{"formula": "Ga3NAsSb", "sg": "Cm, No. 8", "xc": "r2SCAN meta-GGA", "volume [Å³/atom]": 20.0}
{"formula": "GaFe2Sr3O9", "sg": "P-3m1, No. 164", "case": "neutral vacant Fe site, supercell of 45 atoms", "xc": "PBEsol+DMFT", "largest lasting moment of a d shell in the paramagnet [μB]": 2.892, "largest instantaneous moment of a d shell [μB]": 3.159}
{"formula": "(1 1 0)-oriented ordered W0.4Mo0.6 surface", "sg": "I4/mmm, No. 139", "case": "8.9-Å-thick slab", "xc": "DFT (PBEsol)", "calculated band gap [eV]": 0.00}
{"formula": "Zn5S3Se2", "sg": "C2", "xc": "optPBE-vdW", "volume [Å³/atom]": 21.8}